According to r2SCAN+rVV10, Te24O49 [P1, no. 1] has a V/N of 15.2 A^3/atom.